loss of one I atom from adsorbed Hf(NH2)I to the Hf/N-terminated HfN(100) surface, leaving Hf(NH2)* and I*; r2SCAN+rVV10//rev-vdW-DF2 (remark: the same calculation in rev-vdW-DF2 missed its lab check; close to its periodic image, so may depend on the cell's size; no saddle was found on the path; the top lies below the separated reactants or products); maximum energy along the proposed reaction path, relative to the adsorbed reactant 0.78 eV
Zn2SnO4 (P4122):Ti_Zn 12.5%, 3.1×10²¹ cm⁻³, periodically repeated neutral dopants, site with 6 O neighbors, r2SCAN lattice constants of the pristine host, no SOC; TASK on r2SCAN geometries (remark: the same calculation in HSE06 missed its lab check; dopant states pin the Fermi level, so the carrier count is an estimate); Drude effective mass in the c direction of the dopant-free host with the same number of electrons in rigid bands 0.555 m_e; free-carrier optical mass for light polarized perpendicular to c (rigid-band host, equal electron concentration) 0.545 m_e
amorphous In-Ga-Zn oxide (In:Ga:Zn = 2:1:2), O atom (bonded to 1 In, 1 Ga and 1 Zn; 3.30 Å from the defect) at interstitial H (charge -1; as a hydroxyl; nearest metals Zn at 2.3 Å, Zn at 2.4 Å, In at 2.4 Å, Zn at 2.5 Å and Ga at 3.3 Å); DFT-r2SCAN (remark: such values missed their lab check; a learned potential made the glass; it may ionize in a larger cell; metals trap two of the electrons, and in HSE06 such forms are almost never as stable as charge +1); ¹⁷O NMR quadrupolar coupling parameter C_Q 4.34 MHz; η_Q 0.22
C diffusion along the Σ9 (221)[1-10] STGB in fcc Ir; RPBE (remark: the same calculation in r2SCAN missed its lab check); E_m of interstitial C along [1-10] 0.58 eV; E_m of interstitial C along [11-4] 2.10 eV
diffusion of the pair of substitutional Ta and a vacancy on Ni sites in bulk CsCl-type NiAl; DFT-r2SCAN (remark: not checked against measurements); migration activation energy 2.76 eV
the product complex of the gas-phase reaction MoOCl4 + Si(OH)3(Si(OH)3) → MoO(Si(OH)3)Cl3 + SiCl(OH)3, singlet; second reactant: a molecular model of an oxygen vacancy, which is an Si-Si bond; surface modeled: silica; PBE0-D3(BJ)//ωB97X-D3(BJ) (remark: not checked against measurements); relative enthalpy ΔH at 298 K (isolated reactants taken as zero) -145.5 kJ mol⁻¹
first intermediate in the aqueous cleavage of the Si-O bond of Si(NH2)3-OSiH3 (a cluster model of silicon oxynitride) by water (helped by NH3), 3 further explicit waters, etchant at 1 mol/L, associative path; at this point: adduct; ωB97M-V/SMD//B3LYP-D4; Wiberg bond order (WBO) of the silicon–oxygen bond to the leaving group 0.52; central Si atomic charge (IAO) 1.74 e; IAO partial charge of the leaving oxygen atom -1.04 e
a free-standing (001) film of 6 cation layers cut from monoclinic (P21/c) ZrO2, 2×1 cell, bare, doped with 2 N for O and 1 O vacancy per 54 Å² cell, dopants in the outermost cation layer; PBEsol on r2SCAN+rVV10 geometries (remark: the same calculation in r2SCAN+rVV10 missed its lab check; the doped film is only metastable with the dopants in the middle); segregation energy relative to the middle of the film (negative if favorable) -0.534 eV per N
layered hexagonal AlN alloyed with Mg and Si (16.7% and 16.7% of the cation sublattice, respectively), flat layers imposed, on a wurtzite-phase (0001) template at +1% epitaxial strain, single quasirandom Al32Mg8Si8N48 supercell; DFT-PBEsol (remark: not checked against measurements); lattice constant a 3.157 Å; unit-cell edge c 4.368 Å
amorphous gallium-zinc oxide (1:2 Ga:Zn), O atom (of a hydroxyl; neighbours Ga at 1.88 Å (which has 4 O), Zn at 1.98 Å (4 O); H at 1.037 Å; 1.04 Å from the defect) at interstitial H (charge +1; as a hydroxyl; nearest metals Ga at 2.3 Å, Zn at 2.4 Å, Ga at 2.4 Å, Ga at 2.6 Å and Zn at 2.7 Å), broadening width 1 eV, energies corrected to reproduce the experimental peak in ZnO; LAK with a full core hole on r2SCAN geometries (remark: such values missed their lab check; a learned potential made the glass); O K-edge absorption onset at a cross section of 0.25 Mb 533.59 eV; intensity-weighted mean energy of the O K-edge absorption (528–548 eV) 539.63 eV; 1st peak energy in O K-XANES (of 3 peaks) 535.9 eV; energy position of oxygen K-edge XANES peak 2 of 3 539.8 eV; energy position of peak 3 of 3 in the O K-edge absorption spectrum 545.3 eV
θ-Al2O3 in C2/m, N on O's site next to Si on Al's site, in its lowest form at each charge; DFT-r2SCAN (remark: the pair may not be bound; one charge would lose its carrier to a band; not checked against measurements); (2+/1+) double donor level above the valence band -0.57 eV; pressure coefficient of the energy separation from the VBM up to the (+2/+1) level -14 meV/GPa; pressure coefficient of the depth of the (+2/+1) charge transition level below the conduction band edge 59 meV/GPa
a-In2O3, In atom (bonded to 5 O; to 6 O without the defect; 2.68 Å from the defect) at an O vacancy (charge +2; the missing O was bonded to 4 In; nearest metals In at 2.1 Å, In at 2.3 Å, In at 2.6 Å, In at 2.7 Å and In at 3.3 Å); HSE06 on r2SCAN geometries (remark: such values missed their lab check, which had only other elements; a learned potential made the glass); ¹¹⁵In quadrupole coupling C_Q (eQV_zz/h) 225 MHz
amorphous indium gallium zinc oxide with an atomic ratio of In:Ga:Zn = 2:3:1, O atom (bonded to 2 In and 1 Ga; 3.62 Å from the defect) at an O vacancy holding two H (charge 0; as two H on metals; the missing O was bonded to 1 In and 2 Ga; nearest metals In at 1.9 Å, Ga at 2.0 Å, Ga at 2.5 Å, Ga at 3.2 Å and Ga at 3.6 Å); DFT-r2SCAN (remark: such values missed their lab check; a learned potential made the glass; includes a lasting rearrangement of the glass); ¹⁷O NMR quadrupolar coupling parameter C_Q 5.76 MHz; η_Q 0.48
otherwise hydrogen-covered silicon (110) face, band of the Si-H stretch of SiH bonded to three Si (2 modes per cell) beside the reacting site before the step BH3(g) → BH2* + H* (at two bonded surface atoms (bare Si and bare Si)), 1.3 nm² surface cell; rev-vdW-DF2; mean internuclear distance r of the bonds taking part in the stretch 1.509 Å
amorphous Ga-Zn oxide (Ga:Zn = 1:5), Ga atom (with a share of the trapped electrons; neighbours O at 1.89, 1.92 and 1.94 Å; nearest metal Zn at 2.46 Å; 1.58 Å from the defect) at an O vacancy holding one H (charge -1; as H on metal; the missing O was bonded to 1 Ga and 3 Zn; nearest metals Ga at 1.6 Å, Zn at 1.7 Å, Zn at 2.1 Å, Zn at 2.2 Å and Zn at 3.0 Å); HSE06 ΔSCF on r2SCAN geometries (remark: not checked against measurements; a learned potential made the glass; it may ionize in a larger cell; metals trap two of the electrons, and in HSE06 such forms are almost never as stable as charge +1; without the cell's charged background, about 0.2 eV higher per unit of positive charge); Ga 2p core-level binding energy shift relative to the Ga average in the defect-free film -0.88 eV
single-layer Ga2Te3 with an α-In2Se3-type structure, relaxed from a polar start, tetrahedral metal below and octahedral metal above; DFT (LDA) (remark: not checked against measurements; rough, as the gap is nearly or fully closed; the polar form is unstable; another form is lower than the polar one); valence-band maximum (VBM) vs. vacuum above the slab -5.225 eV; vacuum-aligned CBM (top-side vacuum reference) -5.143 eV
P42/nmc-phase Hf0.5Zr0.5O2 whose cation sites are 6.25% Er and whose O sites are 1.56% vacant, the vacancies compensating the dopant, lattice-matched to the polar phase's (111) plane under +2% biaxial strain, own minimum-energy orientation, cation disorder from a single Hf15Zr15Er2O63 SQS; DFT-PBEsol (remark: the same calculation in r2SCAN+rVV10 missed its lab check; the tetragonal cell is distorted, and is tetragonal only on average); total energy relative to the ferroelectric orthorhombic (Pca2_1) film 5.4 meV per formula unit
wurtzite GaN in P63mc, complex of a Mg-for-Ga substitution and a Li-for-Ga substitution, net magnetization 2 μB (q = -1), 1 μB (q = -2); DFT-HSE06 (remark: the pair isn't bound at some charges); mass-weighted atomic displacement between the relaxed -1 and -2 charge states 1.81 amu^½ Å; ΔR_max between charge states -1 and -2 0.17 Å
ZnO (wurtzite), Ca content 50% of cation sites, unstressed, disorder represented by a single Zn24Ca24O48 quasirandom cell; DFT (LDA) (remark: not checked against measurements); static relative permittivity ε_r normal to c at constant strain 8.59; clamped static relative permittivity along the c axis 14.25
amorphous gallium-zinc oxide (5:1 Ga:Zn), sample 4, generated by quenching, no defect introduced; r2SCAN ΔSCF (remark: such values missed their lab check; a learned potential made the glass); offset of the mean oxygen 1s minus gallium 2p binding-energy difference from the crystalline beta-Ga2O3 value -0.10 eV; offset of the average oxygen 1s minus zinc 2p binding-energy difference from the crystalline ZnO value -0.20 eV
antiparallel bilayer of CdI2-type ZnBr2 on ZrS2 sliding from AbC AcB to AbC BaC stacking, sites labeled bottom to top, uppercase for anions and lowercase for cations, strained to the same lattice parameter; DFT (LDA) (remark: not checked against measurements); lattice constant a 3.625 Å; change in the electrostatic potential rise from the vacuum below to the vacuum above -76.8 mV; switchable vertical polarization in 2D (half the absolute difference in areal dipole density between the two states) 0.340 pC/m; interlayer sliding barrier, starting from the AbC AcB stacking 19.65 meV per unit cell; E_b per area for sliding from AbC AcB stacking order 1.726 meV Å⁻²; interlayer sliding barrier, starting from the AbC BaC stacking 4.01 meV per unit cell
amorphous indium-gallium oxide (1:5 In:Ga), O atom (bonded to 4 Ga; 2.84 Å from the defect) at an O vacancy holding one H (charge -1; as H on metal; the missing O was bonded to 1 In and 2 Ga; nearest metals Ga at 1.4 Å, Ga at 1.6 Å, In at 2.4 Å, Ga at 2.9 Å and Ga at 3.4 Å); DFT-r2SCAN (remark: such values missed their lab check; a learned potential made the glass; metals trap two of the electrons, and in HSE06 such forms are almost never as stable as charge +1); ¹⁷O NMR quadrupolar coupling parameter C_Q 2.03 MHz; η_Q 0.71
monoclinic HfO2, complex of an In-for-Hf substitution and a F-for-O substitution, at the O site with 3 Hf neighbors (average distance 2.08 Å), spin moment 1 μB in the -1 charge state and 0 μB in the -2 charge state; DFT-HSE06 (remark: one charge is never the lowest (negative U); it has rearranged away from the named sites; one vibration describes it poorly; the host also self-traps holes; such values missed their lab check); PL FWHM (0 K, hole capture, initial charge -2) 0.45 eV
amorphous indium-zinc oxide (1:3 In:Zn), Zn atom (bonded to 4 O and 1 H; to 4 O without the defect; 1.74 Å from the defect) at an O vacancy with one H 2.2 Å away (charge -1; as H on metal; the missing O was bonded to 1 In and 3 Zn; the metals nearest to the vacant site are Zn at 1.6 Å, In at 1.9 Å, Zn at 2.1 Å, Zn at 2.2 Å and Zn at 3.2 Å); DFT-r2SCAN (remark: not checked against measurements; a learned potential made the glass; the structure isn't a minimum in HSE06; it may ionize in a larger cell; metals trap two of the electrons, and in HSE06 such forms are almost never as stable as charge +1; without the cell's charged background, about 0.2 eV higher per unit of positive charge; with the core hole its sign may differ); initial-state ΔBE(Zn 1s) vs. the Zn mean in the defect-free film 0.29 eV; initial-state contribution to the Zn 1s binding energy shift, referenced to the same atom with no defect present -0.30 eV
hexagonal Hf in P63/mmc, Ir diffusing by the vacancy mechanism, occupying the Hf lattice site, associated with a missing Hf atom; optB86b-vdW on r2SCAN geometries (remark: the same calculation in r2SCAN missed its lab check on differences between solutes); diffusion activation energy at the equilibrium vacancy concentration 3.08 eV; diffusion activation energy at constant vacancy concentration 0.76 eV
third intermediate in the aqueous oxidation of the Si-Si bond of Si(SiH3)F2-SiH3 (a cluster model of silicon) by HO2⁻, 1 further explicit water, etchant at 1 mol/L, multistep oxidation; at this point: adduct; B3LYP-D4/C-PCM; Si–Si_LG distance (LG: leaving group) 2.369 Å; interatomic distance between Si and O in the new bond 1.813 Å; angle between the newly formed bond and the leaving-group bond 86 °
Y,Nb-codoped polar orthorhombic HfO2 (Pca2₁) with 6.25% Y and 6.25% Nb on the cation sites, lattice-matched to the polar phase's (001) plane under 0% biaxial strain, own minimum-energy orientation, cation disorder from a single Hf28Y2Nb2O64 SQS; r2SCAN+rVV10; ECN(Y) 6.8; mean interatomic distance from Y to its bonded neighbors 2.257 Å; ECN(Hf) 6.8; mean interatomic distance from Hf to its bonded neighbors 2.132 Å; ECN(Nb) 6.5; mean interatomic distance from Nb to its bonded neighbors 2.045 Å
Si-Ge bond oxidation by H2O2 + HF in water (SiGe, cluster model SiH(GeH3)2-GeH3), 3 extra explicit H2O, preassociated etchant at 1 mol/L, multistep oxidation; ωB97M-V/SMD//B3LYP-D4 (remark: this method missed its lab check; ωB97M-V's barriers for Ge and SiGe are far above those from measured etch rates); Gibbs free energy barrier at 25 °C (largest rise from the reactants or any preceding minimum) 138.2 kJ mol⁻¹; log10 of the Eyring rate constant per bond (s⁻¹) at 25 °C and 1 M preassociated etchant -11.4
amorphous SiO2 bearing 4.1 OH groups per square nanometer, Cl atom (in Cl3Nb; bonded to Nb; accepting an H bond from O; Cl-Nb 2.37 Å) of the adsorbed product of the step O-H* + O-NbCl4* → (O)2NbCl3* + HCl (earlier: NbCl5 binds at O-H and loses Cl as HCl), θ = 0.69 nm⁻²; HSE06 ΔSCF on r2SCAN+rVV10 geometries (remark: its lab check passed, but had no case like this; one small patch, and a learned potential made the glass; the surface is metastable, as it has a lower form; the product may have lower forms); Cl 2p3/2 BE (vs. E_vac of the adsorbate-free surface, one-point calibration to experiment) 204.79 eV
O-site N near the a-HfO2/a-In3GaZn2O8 interface, 0.5 Å deep in the a-HfO2 layer measured from interface 1, bonded to 2 Hf, 1 In and 1 Zn; DFT-HSE06 (remark: one site in one model; a metastable level; this method missed its lab check); vertical CTL (0 → -1) referenced to the VBM of a-In3GaZn2O8 1.96 eV; Franck-Condon shift in the final state of the 0 → -1 charge transition 1.13 eV; vertical CTL (-1 → 0) referenced to the VBM of a-In3GaZn2O8 -0.17 eV; Franck-Condon shift in the final state of the -1 → 0 charge transition 1.00 eV; ΔQ between the relaxed geometries of charge states 0 and -1 4.7 amu^½ Å
cubic C in Fd-3m, complex of interstitial C and a substitutional Ge impurity, charge -1, Cs symmetry, local vibrational mode: the highest of 5 found about its light atoms, mainly a stretch of C-C; DFT-r2SCAN (remark: the defect has a further local mode, which wasn't calculated); harmonic frequency 1853 cm-1; harmonic vibrational wavenumber after ¹²C → ¹³C isotopic substitution of the defect's C 1816 cm-1; harmonic wavenumber for ¹²C → ¹³C substitution at a site 1.32 Å from the C atom of the defect 1824 cm-1
thermal ALD of MoSi2 on Si-terminated hexagonal MoSi2(10-11) by sequential exposure to Mo(PF3)6, SiH4 and H2, doses: 10 Pa for 2 s then 100 Pa for 10 s then 100 Pa for 10 s, with 5 s purges; a mean-field microkinetic model on r2SCAN+rVV10//rev-vdW-DF2 (worse than guessing on published processes) (remark: this model missed its lab check; no growth of MoSi2; that may be false, as this functional puts deposition too far uphill); net growth per cycle of molybdenum at a deposition temperature of 400 °C 0.00 atoms/nm²; net growth per cycle of silicon at a deposition temperature of 400 °C 0.00 atoms/nm²